DFT results

r2SCAN+rVV10 run on LiMgZn12AlGeF32 (P1, No. 1) finished: volume per atom = 11.2 Å³ per atom